[rev-vdW-DF2//r2SCAN+rVV10] chlorine-terminated m-HfO₂(1̄11) with a Cl surface density of 9.2 nm⁻², ligand transfer Cl* + Ga(CH3)3 → CH3* + GaCl(CH3)2, which hands CH3 to a top Hf atom (originally bonded to 4 O and 3 Cl), 1.31 nm² slab cell (remark: r2SCAN+rVV10 missed its lab check on barriers; a lower path may exist; includes the strain of a crowded layer; the saddle may be that of another motion): activation barrier (from the adsorbed state) = 1.41 eV, transition-state energy (relative to the separated reactants) = 0.99 eV, overall barrier (largest rise from any state to a later one, desorption included) = 1.41 eV
[RPBE] isolated Mn adatom at a close-packed step edge of Rh(100) (remark: the same calculation in r2SCAN+rVV10 missed its lab check on barriers): hopping barrier on the upper terrace = 0.605 eV, hopping barrier along the step's foot = 0.443 eV, barrier for descending the step by a hop, from its upper edge = 0.924 eV, Ehrlich-Schwoebel barrier by a hop (descent saddle less terrace saddle) = 0.396 eV, barrier for descending the step by exchange, from its upper edge = 1.036 eV, Ehrlich-Schwoebel barrier by exchange (descent saddle less terrace saddle) = 0.509 eV
[HSE06 on r2SCAN geometries] amorphous mixed oxide of indium, gallium and zinc in the atomic proportions 1:3:6, O atom (bonded to 1 In, 1 Ga and 1 Zn; 2.49 Å from the defect) at interstitial H (charge -1; as H on metal; nearest metals Zn at 1.6 Å, Zn at 1.8 Å, Ga at 2.5 Å, Zn at 3.1 Å and In at 3.2 Å) (remark: such values missed their lab check; a learned potential made the glass; usually not the lowest form at this charge): quadrupole coupling C_Q of ¹⁷O = 5.99 MHz
[r2SCAN with half a core hole] amorphous form of InGaZnO₄, O atom (neighbours Ga at 1.87 Å (which has 5 O), In at 1.99 Å (5 O), In at 2.17 Å (6 O); 2.56 Å from the defect) at an O vacancy (charge +2; the missing O was bonded to 2 In and 2 Ga; nearest metals In at 2.2 Å, Ga at 2.3 Å, Ga at 2.4 Å, In at 2.7 Å and Ga at 3.3 Å) (remark: such values missed their lab check; a learned potential made the glass): shift of the onset of the O K-edge absorption (relative to the same atom without the defect) = -0.71 eV, shift of the centroid of the O K-edge absorption (relative to the same atom without the defect) = -0.15 eV
[r2SCAN+rVV10] (101) surface of α-cristobalite SiO₂ with 4.9 Q³ silanols per nm², reaction O-Zr(C5H5)(NMe2)2* + O → O-Zr(C5H5)(NMe2)(NMeCH2)* + OH (hydrogen abstraction by a radical; following O-H* + ZrCp(NMe2)3 → O-Zr(C5H5)(NMe2)2* + HNMe2; the grafted Zr is bonded to one O of the surface), A_cell = 1.63 nm²: zero-point correction to the reaction energy (from the separated reactants to the separated products) = -0.15 eV
[RPBE ΔSCF on r2SCAN+rVV10 geometries] bare C54-TiSi2(001), C atom (bonded to 2 H, O and C; one of 4 alike) of intact adsorbed Si(OEt)4, coverage 0.64 per nm² (remark: not checked against measurements; the thin slab distorts; the surface is metastable, as it has a lower form): core-level C 1s binding-energy shift (relative to C bonded to 2 H, O and C in gaseous Si(OEt)4, after adding the adsorbate-free surface's work function) = -1.64 eV
[DFT-HSE06] monoclinic ZrO₂, Ta_{Zr}–Sc_{Zr}, most favourable atomic arrangement for each defect charge (remark: the supercell may bias an open shell's anisotropy; not checked against measurements): lowest principal value of the elastic dipole (positive if it expands the crystal) (charge -1, Fermi level at the valence band top) = -6.5 eV, middle principal value of the elastic dipole (positive if it expands the crystal) (charge -1, Fermi level at the valence band top) = -5.4 eV, highest principal value of the elastic dipole (positive if it expands the crystal) (charge -1, Fermi level at the valence band top) = -0.3 eV
[HSE06-D3(BJ)//r2SCAN+rVV10] β2 phase of the otherwise clean GaAs(001)-(2×4) surface, reaction C(CH3)3* → H* + CH2C(CH3)2(g) (β-hydride elimination; the group's β H atom goes to the As atom that bore the alkyl) at the two atoms of one dimer (As-C(CH3)3 and bare As), top-layer dimer, 2.55 nm² cell (remark: not checked against measurements; other bonds change too; the surface rearranged as it relaxed): reaction energy (to the separated products) = 1.63 eV, reaction energy (to the adsorbed products, before desorption) = 1.24 eV, desorption energy of the gaseous product = 0.39 eV
[DFT-HSE06] hexagonal La₂O₃, v_{O}–Si_{La}, charge 0, spin 1/2, on the O site with 4 La at a mean 2.39 Å, about Cs symmetry, nucleus: La with 6 O at 2.33 to 2.83 Å, 3.87 Å from the atom with the most spin (remark: this charge is never the stable one): net spin on the atom (in its Voronoi cell) = 0.158 electrons, net s spin on the atom (in its PAW sphere) = 0.004 electrons, net p spin on the atom (in its PAW sphere) = 0.005 electrons, net d spin on the atom (in its PAW sphere) = 0.056 electrons, net f spin on the atom (in its PAW sphere) = 0.007 electrons
[DD-PBE0 on HSE06 geometries] α-Al2O3 (R-3c), F on O's site next to Ge on Al's site, charge +1, spin 1/2, about C1 symmetry, nucleus: O with 3 Al at 1.86 to 1.98 Å and 1 Ge at 2.09 Å, 2.09 Å from the atom with the most spin (remark: this charge is never the stable one): isotropic ¹⁷O hyperfine coupling a = -58.1 MHz, axial ¹⁷O hyperfine coupling b (A∥ = a + 2b) = -13.5 MHz, quadrupole coupling eQVzz/h of ¹⁷O = 2.66 MHz, net spin on the atom (in its Voronoi cell) = 0.079 electrons
[rev-vdW-DF2] SiH(CH3)3 adsorbed on Ir(111) precovered with 3.1 acac per nm², 1.61 nm² cell, acac: acetylacetonate (remark: this method missed its lab check on clean surfaces; the layer has a lower arrangement that the search missed; the search may have missed a lower arrangement of the layer): adsorption energy (negative if bound) = -0.33 eV
[ωB97M-V/SMD//B3LYP-D4] third intermediate in the aqueous cleavage of the Si-O bond of SiF3-OSi(NH2)3 (a cluster model of silicon oxynitride) by H3PO4, 3 further explicit waters, etchant at 1 mol/L, associative path; at this point: adduct: Si-O Wiberg bond order (bond to the leaving group) = 0.52, intrinsic atomic orbital charge on the central Si = 1.92 e, intrinsic atomic orbital charge on the leaving O = -1.00 e
[RPBE//rev-vdW-DF2] the reaction HCOOH* → COOH* + H* on Ru(0001) precovered with 4.9 C2H5 per nm², 1.02 nm² cell (remark: the layer has a lower arrangement that the search missed; the search may have missed a lower arrangement of the layer; the barrier may be far too high, as the top wasn't joined to the reactant; no saddle, as the path falls straight to the products; the reactant is unbound in this method, so this means little): energy of the proposed path's top above the adsorbed reactant = 0.54 eV
[DFT-r2SCAN] Ta on the Al site at the (112)[11̄0] symmetric tilt grain boundary in θ-CuAl₂, areal solute density 1/0.83 nm⁻² (remark: not checked against measurements; the fracture surfaces are metastable): Rice-Wang change in the work of separation per solute atom (negative if embrittling) (solute left where the cleavage finds it) = 2.07 eV, change in the work of separation per area (solute left where the cleavage finds it) = 0.40 J/m², free-surface segregation energy from a substitutional site in bulk CuAl2 (negative if bound) (solute left where the cleavage finds it) = 1.57 eV
[r2SCAN+rVV10] lone HF molecule on free-standing 2D h-BN with an 16-atom vacancy of four rings in a pyrene arrangement, the pore rim of 10 atoms each carrying one H, saddle-point configuration for permeation, upper denotes one of the optimized defect's two different faces: harmonic wavenumber of the guest with the sheet held still (highest mode) = 4000 cm-1, harmonic wavenumber of the guest with the sheet held still (2nd highest mode) = 307 cm-1, harmonic wavenumber of the guest with the sheet held still (3rd highest mode) = 162 cm-1
[harmonic transition-state theory on optB88-vdW//rev-vdW-DF2] reaction Hf(CH3O)(MeCp)2(CH3)* → Hf(CH3O)(MeCp)(CH3)* + (MeCp)* on Si-terminated HfSi(210) (axes b < c < a) (remark: the same calculation in rev-vdW-DF2 missed its lab check on barriers; DFT didn't follow the whole path): log10 of the forward rate constant in s⁻¹ (200 °C) = 5.5, log10 of the forward rate constant in s⁻¹ (300 °C) = 7.1, log10 of the forward rate constant in s⁻¹ (400 °C) = 8.3, log10 of the backward rate constant in s⁻¹ (300 °C, per site at unit coverages) = -4.3, log10 of the reaction probability per collision from the gas (300 °C) = 0.0
[DFT-PBEsol] α-BeO, point defect Pdᵢ, at the global minimum of its migration energy profile (remark: not checked against measurements): relaxation volume (charge 0) = 22.5 Å³
[ωB97M-V/SMD//B3LYP-D4] aqueous cleavage of the Si-O bond of Si(C(CH3)3)(CH3)2-OSiH3 (a cluster model of a silylated oxide or low-k film) by acid hydrolysis with H3O⁺, direct mechanism with no adduct intermediate, 3 additional explicit waters, etchant concentration 1 mol/L (remark: this method missed its lab check; probably too high, as the hydronium must stay beside the bond): Gibbs energy of the reactant complex relative to the separated reactants (25 °C) = 35.6 kJ/mol, Gibbs energy of the transition state relative to the separated reactants (Si-O forms, Si-O breaks and H transfer, 25 °C) = 109.0 kJ/mol, Gibbs energy of the product complex relative to the separated reactants (25 °C) = 50.8 kJ/mol
[HSE06 on r2SCAN geometries] amorphous In-Zn oxide (In:Zn = 2:1), O atom (bonded to 2 In and 2 Zn; 2.72 Å from the defect) at an O vacancy holding two H (charge +2; as one H on metal and a hydroxyl; the missing O was bonded to 4 In; nearest metals In at 1.9 Å, In at 2.4 Å, In at 2.5 Å, In at 2.9 Å and Zn at 3.5 Å) (remark: such values missed their lab check; a learned potential made the glass): quadrupole coupling C_Q of ¹⁷O = 4.14 MHz
[r2SCAN+rVV10] amorphous Si3N4 with 4.3 NH2 and 4.3 NH per nm², etch step (*N)2SiF2 + HF(g) + HF(g) → (*N)SiF3 + *NH + HF(g) (HF breaking the Si-N back bond, with a second HF as the proton's relay; once the site has reacted with 1 HF), at the Si that starts bonded to F at 1.59, F at 1.60, N at 1.71 and N at 1.73 Å, whose 1.71 Å bond breaks, 1.16 nm² cell (remark: one patch of a glass that a learned potential made; one site of one small amorphous model; the surface is metastable, as it has a lower form): zero-point correction to the transition-state energy (relative to the separated reactants) = 0.14 eV
[optB86b-vdW on r2SCAN geometries] Al3Sc (Pm-3m), Os migration by the vacancy mechanism, on Al's site, paired with a vacancy of Al (remark: not checked against measurements; activation energies built on it missed their lab check): migration barrier (in all three dimensions) = 2.21 eV, top of the highest hop in which the guest moves (above the lowest guest-vacancy pair) = 2.21 eV
[DFT-r2SCAN] Mo at the coincidence interface of Cu(111) with Ru(0001), one solute atom per 0.72 nm², matched at 13:12 surface cells, rotated by 16.1°, Ru strained by -2.7% and -2.7% (remark: not checked against measurements; an idealized interface, with no sites tried inside the Ru; the conductor would break within itself first): free-surface segregation energy from a substitutional site in bulk Cu (negative if bound) (solute on the Ru fracture surface) = -0.70 eV
[r2SCAN-D4//ωB97X-D3(BJ)] gas-phase reaction Hf(CH3O)(MeCp)2(CH3) + cyclo[OSiH2OSiH2] → Hf(OSiH2OSiH2(cyclo[C(CH3)CHCHCHCH]))(CH3O)(MeCp)(CH3), second reactant: a molecular model of a siloxane ring of two Si; surface modeled: silica (remark: not checked against measurements): activation enthalpy at 298 K (from separated reactants, singlet path) = 56.0 kJ/mol
[r2SCAN+rVV10//rev-vdW-DF2] the reaction Co(iPr-dad)2* → Co(CH3CH(CH3)NCHCNCH(CH3)CH3)(iPr-dad)* + H* on Co/Si-terminated CoSi2(110), iPr-dad: 1,4-diisopropyl-1,4-diazabutadiene (remark: this method puts whole depositions too far uphill): reaction energy (each species adsorbed separately) = -2.13 eV